1. tetragonal Ca₂Ir₄Ga₃Ge (space group P4̄m2): DFT (r2SCAN) electrons per atom (filled shells, Ge 4s) 1.4, band centre from the Fermi level (filled shells, Ge 4s) -9.37 eV, electrons per atom (filled shells, Ge 4p) 2.7, band centre from the Fermi level (filled shells, Ge 4p) -4.17 eV
2. Sc2Se3 (space group C2/m): DFT (r2SCAN) gap slope with pressure -67.2 meV/GPa, calculated gap slope with log volume 3.52 eV, calculated least direct gap slope with log volume 1.16 eV, hydrostatic bulk modulus 52.3 GPa